Calculated properties

compound	space group	system	functional	remark	result
clean Re(0001)	-	ordered monolayer of the phosphonic acid C12H27O3P (R-PO(OH)2 → RPO3H* + ½ H2, R = dodecyl), coverage 4.36 molecules nm⁻², 2 per surface cell	rev-vdW-DF2	not checked against measurements	ΔE_rxn per molecule (vs uncoated surface + gas, negative if favourable) -3.25 eV; area-normalized reaction energy with respect to the uncoated substrate and the vapor (negative values favorable) -14.2 eV/nm²; surface work function prior to functionalisation 5.29 eV
the gas-phase protolysis SiH3N(CH3)2 + H2O2 → SiH3OOH + HN(CH3)2	-	-	PW6B95-D3(BJ)//ωB97X-D3(BJ)	-	heat of reaction ΔH at 298 K -31.2 kJ mol⁻¹
gas-phase reaction CuEt → Cu + Et	-	-	a collision-limit estimate on CCSD(T)//PBE0-D3(BJ)	not checked against measurements; the program warned about an electronic state	log10 of the upper-bound first-order rate constant (s⁻¹) in the high-pressure limit at 200 °C -8.5; log10 of the upper-bound first-order rate constant (s⁻¹) in the high-pressure limit at 300 °C -4.1; log10 of the upper-bound first-order rate constant (s⁻¹) in the high-pressure limit at 400 °C -1.0
the aqueous equilibrium [TiO(H2PO4)2(H2O)3] ⇌ [Ti(H2PO4)2(OH)3(H2O)]⁻ + H⁺	-	ligand, in any protonation state: phosphate	ωB97M-V/SMD//B3LYP-D4 with 12 explicit outer waters	this method missed its lab check; the method's mean absolute error on like measurements is 1.6 log units	acidity constant pK_a at 25 °C 2.8; ΔrG° at 25 °C 16.1 kJ mol⁻¹
β-Si3N4(0001) with 6.0 F and 6.0 NH per nm², after adsorbing 2.7 HF per nm²	-	removal of one surface atom as NH3(g), 1.50 nm² cell	r2SCAN+rVV10	not checked against measurements; a rebuilt layer, which a real surface needn't reach; an upper bound	ΔE_rem (minimum over sites found, any ligands supplied by the surface) 1.19 eV
TaSi2	P6222	Cr migration by the vacancy mechanism, on Ta's site, paired with a vacancy of Ta	PBEsol on r2SCAN geometries	the same calculation in r2SCAN missed its lab check; an upper bound; a lower path may be missing	activation energy of diffusion at a fixed vacancy concentration 5.74 eV
gaseous Ru(OH)3	-	name: trihydroxoruthenium	G0W0@ωB97X-D3(BJ)//ωB97X-D3(BJ)	not checked against measurements	ionisation energy of occupied level 7, counted from the highest, degenerate levels grouped 13.5 eV; ionisation energy of occupied level 8, counted from the highest, degenerate levels grouped 13.8 eV; ionisation energy of occupied level 9, counted from the highest, degenerate levels grouped 16.8 eV; ionisation energy of occupied level 10, counted from the highest, degenerate levels grouped 30.5 eV
layered hexagonal (held flat) AlN with Zn on 8.33% of the cation sites and Ti on 8.33% of the cation sites	-	clamped to the wurtzite phase's (0001) plane at +1% biaxial strain, one quasi-random Al40Zn4Ti4N48 cell	r2SCAN+rVV10	-	effective coordination number (ECN) of N 3.7; average bond distance of N to its bonded neighbors 1.865 Å
TiN(111), with a full layer of NH in the places of the next N	-	band of the symmetric Mo-O stretch of O bonded to Mo (one mode per cell) at the reacting site after the step N-H* + MoO2Cl2 → N-MoO2Cl* + HCl, 0.9 nm² cell	r2SCAN+rVV10	not checked against measurements; an idealized termination; the product may have lower forms	integrated IR absorption intensity per cell, polarised along the surface normal 23 km/mol
hexagonal lanthanum(III) oxide	P3̄m1, #164	interstitial Al (Alᵢ)	r2SCAN with HSE06 band edges	r2SCAN misplaces the host's 4f levels; a lower state may be missing; a charge may not be stable; the host's gap may be too narrow; the carriers probably lie mostly on the host's atoms	E(+1/0) - E_VBM 4.69 eV; E_CBM - E(+1/0) 0.59 eV; E(0/-1) - E_VBM 4.82 eV; E_CBM - E(0/-1) 0.47 eV
Hf₀.₇₅Zr₀.₂₅O₂ (polar orthorhombic Pca2₁) doped with Gd on 12.5% of the cation sublattice and charge-balanced by vacancies on 3.12% of O sites	-	σ = 0, single SQS configuration, Hf₂₁Zr₇Gd₄O₆₂	r2SCAN meta-GGA	not checked against measurements	B_VRH 202 GPa; Hill average of the shear modulus, μH 90 GPa
cubic carbon (C)	Fd3̄m, #227	Sn-Mg pair (Sn_C–Mg_C), q = +2, S = 1, approx. C3v	PBEsol on HSE06 geometries	such values missed their lab check; probably depends on the cell's size; not corrected for spin contamination	spin-spin contribution to the zero-field splitting D 605 MHz; spin-spin ZFS parameter abs(ESS) 0.00 MHz
wurtzite zinc(II) oxide	-	C dopant on an O site (C_O), spin state with total moment 0 μB for defect charge +6 and 1 μB for defect charge +5, metastable form of the defect at charge +6	r2SCAN meta-GGA	one charge is never the lowest (negative U); an unsure charge correction; one charge would lose its carrier to a band; such values missed their lab check	energy released on relaxing charge state +6 from the equilibrium geometry of charge state +5 to its own 1.34 eV
monoclinic zirconium oxide	P2₁/c, #14	Si-La pair (Si_Zr–La_Zr), ground-state configuration in each charge state	DD-r2SCAN	not checked against measurements	lowest diagonal component of the elastic dipole tensor in its principal axes, for charge state -1 and a Fermi level at the valence band edge (positive if it swells the crystal) -0.3 eV; second-largest principal value of the elastic dipole tensor Pij at q = -1 with the Fermi level at the valence band edge (positive sign for expansion) 19.1 eV; P_max(q = -1, EF = E_VBM), largest eigenvalue of the elastic dipole tensor (positive = expansion) 22.2 eV
a Si dangling bond (backed by three C) near the interface of nitrided SiO2 on the polar faces of 4H-SiC	-	0.7 Å into the 4H-SiC from interface 1, the Si face, (0001), of 4H-SiC against nitrided SiO2, total charge 0, reaction: Si-F + H2O → Si-OH + HF	r2SCAN+rVV10	one path at one site in one model; an end point may not be fully relaxed; not checked against measurements	transition-state energy relative to the isolated neutral passivated site and gas-phase H₂O 1.28 eV; energy of the reaction end point, taking the isolated charge-neutral passivated site plus H₂O(g) as zero -0.20 eV
clean Ta(110)	-	Cl atom (in AlCl2; bonded to Al) of the adsorbed product of the step AlCl3 → AlCl2* + Cl*, surface concentration Γ = 0.81 nm⁻²	RPBE ΔSCF on r2SCAN+rVV10 geometries	not checked against measurements; the product may have lower forms; a charge-transfer final state, so the main line may lie higher	Cl 2p3/2 binding energy shift relative to Cl bonded to Al in gas-phase AlCl₃ (work function of the adsorbate-free surface added) -2.89 eV
orthorhombic titanium monosilicide (TiSi)	Pnma, #62	vacancy-mediated Bi diffusion, replacing silicon, paired with a silicon vacancy, with b < c < a	optB86b-vdW on r2SCAN geometries	not checked against measurements	Eb(solute–vacancy), with Eb > 0 for attraction 1.26 eV
a regular Al-O bond near the interface of amorphous Al2O3 on SnO(001)	-	0.4 Å into the amorphous Al2O3 from interface 1, total charge 0, reaction: Al-O + H2 → Al-H + H-O	HSE06+D3(BJ) + transition-state theory with a kT/h prefactor	one path at one site in one model; an end point may not be fully relaxed; may include a change elsewhere in the stack; not checked against measurements	log10 kf (kf in s⁻¹, ZPE-corrected) at 125 °C 9.1; log10 kf (kf in s⁻¹, ZPE-corrected) at 400 °C 10.9
orthorhombic lead zirconium oxide (PbZrO₃)	Pbam, #55	Na dopant on a Pb site (Na_Pb), Wyckoff position 4h, coordinated by 8 O at 2.73 Å on average	r2SCAN with HSE06 band edges	a further charge may be stable; this method missed its lab check	only stable charge state -1 e
orthorhombic silicon carbodiimide nitride (Si₂CN₄)	Aea2, #41	Re dopant on a Si site (Re_Si)	r2SCAN with HSE06 band edges	-	zero-phonon transition energy for electron capture by the q = +1 defect 3.33 eV; E_rel (e⁻ capture at q = +1) 0.59 eV; average phonon energy ⟨ħω⟩ for electron trapping at a defect of charge +1 117 meV; classical NMP barrier (e⁻ capture, initial charge state +1) 3.18 eV; free-to-bound emission linewidth at room temperature (electron capture in charge state +1) 0.63 eV
m-hafnium dioxide	-	Ti-C pair (Ti_Hf–C_O), charge -1, spin 1/2, on the O site with 4 Hf at a mean 2.20 Å, about C1 symmetry, nucleus: O with 3 Hf at 2.04 to 2.15 Å, 2.93 Å from the atom with the most spin	HSE06 hybrid DFT	this charge is never the stable one	¹⁷O A-tensor eigenvalue of smallest magnitude -4.42 MHz; principal component of A(¹⁷O) with the second-largest magnitude -4.55 MHz; principal component of A(¹⁷O) with the largest absolute value -16.5 MHz; A_iso^core(¹⁷O) 3.08 MHz
bare (010) β-Ga₂O₃	-	Cl atom (in Cl4Ta; bonded to Ta, and to Ga of the surface; Cl-Ta 2.71 Å, Cl-surface Ga 2.26 Å) of reacted TaCl5 (split into Cl4Ta (on Ga and O) and Cl (on Ga)), surface concentration Γ = 0.73 nm⁻²	r2SCAN ΔSCF on r2SCAN+rVV10 geometries	its lab check passed, but had no case like this; the surface is metastable, as it has a lower form; other products may be lower	BE(Cl 2p3/2) relative to E_vac of the surface prior to adsorption (single-line experimental calibration) 204.92 eV
trigonal tungsten semicarbide (W₂C)	P3̄1m, #162	interstitial F diffusion, (001) in-plane, fastest direction overall, F₂ gas at 1 bar, extrapolated from infinite dilution assuming no compound forms	PBEsol + harmonic transition-state theory on rescaled r2SCAN geometries and vibrations	not checked against measurements; reaching this path from the most stable site may cost more	log₁₀[Φ/(atoms m⁻¹ s⁻¹)] at 100 °C -2.1; log₁₀[Φ/(atoms m⁻¹ s⁻¹)] at 400 °C 6.9; log₁₀[Φ/(atoms m⁻¹ s⁻¹)] at 800 °C 11.1
amorphous multicomponent oxide with In, Ga and Zn cations in a mole ratio of 1:3:6	-	O atom (neighbours Ga at 1.86 Å (which has 4 O), Zn at 2.02 Å (4 O), Zn at 2.03 Å (4 O), Zn at 2.11 Å (4 O)), defect-free, melt-quenched sample 8	r2SCAN meta-GGA	not checked against measurements; a learned potential made the glass	O 1s binding energy shift in the initial-state approximation, relative to the O mean in the pristine film 0.46 eV
α-cristobalite SiO2(101) with 4.9 single silanols per nm²	-	reaction O-SnMe(NMe2)2* + O3 → O-Sn(NMe2)2(OOOMe)* (oxidant's insertion; following O-H* + SnMe(NMe2)3 → O-SnMe(NMe2)2* + HNMe2; the grafted Sn is bonded to one O of the surface), 1.63 nm² cell	rev-vdW-DF2//r2SCAN+rVV10	not checked against measurements	E_rxn (product vs. separated reactants) -2.16 eV
isolated Sr atom on substrate-free 1T-ZrS₂ single layer with a cross-layer S vacancy pair on nearest-neighbour top and bottom sites	-	-	HSE06+rVV10 on r2SCAN+rVV10 geometries	the same calculation in r2SCAN+rVV10 missed its lab check; includes a lasting relaxation of the sheet; the empty opening is metastable	Eb at the lowest-energy site, relative to the free atom (positive = bound) 3.46 eV; ETS − E_free atom for penetration through the sheet -2.18 eV; energy of the most strongly bound site measured from the adatom state on the pristine sheet 0.28 eV; ΔETS for passing through the sheet (ref. adatom on pristine sheet) 1.55 eV
amorphous In-Ga oxide (In:Ga = 3:1)	-	O atom (bonded to 3 In; 1.71 Å from the defect) at an O vacancy holding two H (charge +2; as one H on metal and a hydroxyl; the missing O was bonded to 3 In and 1 Ga; nearest metals Ga at 2.0 Å, In at 2.1 Å, In at 2.2 Å, In at 2.4 Å and In at 3.6 Å)	LAK on r2SCAN geometries	such values missed their lab check; a learned potential made the glass	¹⁷O NMR quadrupolar coupling parameter C_Q 3.81 MHz
OH/H₂O (3:1) on GaN(0001), one ligand per top Ga atom	-	recoil ejection of Ga(OH) from the surface, single trajectory, recoil energy 11.01 eV, whole Ga(OH) group kicked along the outward surface normal, 3 Ga–N bonds to the surface, group's Ga atom 2.34 Å below the topmost atom, 1.05 nm² cell, 0 K	r2SCAN molecular dynamics	-	net potential-energy increase ΔEp after 11.8 fs 1.47 eV; net potential-energy increase ΔEp after 22.3 fs 3.61 eV; net potential-energy increase ΔEp after 37.3 fs 6.54 eV; net potential-energy increase ΔEp after 56.8 fs 7.93 eV; net potential-energy increase ΔEp after 82.3 fs 8.44 eV; net potential-energy increase ΔEp after 112.3 fs 8.68 eV
O vacancy with added H and F near the interface of amorphous HfO₂ on amorphous InGaZnO₄	-	a-HfO₂ side of interface 1, d = 5.7 Å	HISS	one site in one model; one charge is only metastable; the same calculation in HSE06 missed its lab check	defect level (+2/0) above EV of a-InGaZnO₄ 4.29 eV
[Ge(H₂PO₄)(OH)(H₂O)] in water	-	trigonal pyramidal, singlet, ligand bound by 1 phosphoryl O, protonated at phosphoryl O ×2; ligand, in any protonation state: phosphate	B3LYP-D4/C-PCM with no outer waters	-	Ge–O bond length to the phosphoryl donor 1.950 Å; Ge–OH bond length 1.875 Å; germanium–water bond length 2.191 Å
monoclinic (P21/c) ZrO2 with Sr on 6.25% of the cation sites and Ta on 12.5% of the cation sites	-	stress-free, one quasi-random Zr26Ta4Sr2O64 cell	r2SCAN+rVV10	-	average low-frequency dielectric constant at constant strain 21.0; lowest eigenvalue of the clamped static dielectric tensor 16.7; intermediate principal component of the static permittivity tensor (clamped) 22.3; maximum principal value of the clamped static dielectric tensor (constant strain) 23.9
SiMe4 adsorbed on bare bixbyite In2O3(111)	-	coverage 0.56 × 10¹⁴ cm⁻², molecular state	RPBE-D3//r2SCAN+rVV10	not checked against measurements	adsorption energy (negative if bound) -0.61 eV